Calculated properties

r2SCAN gives the 99Ru Mössbauer spectrum of RuPtGaAl (space group F-43m) a δIS (Ru, rel. to Ru metal) of -0.66 mm/s and a signed quadrupole coupling constant (QCC) of Ru of 0.00 mm/s.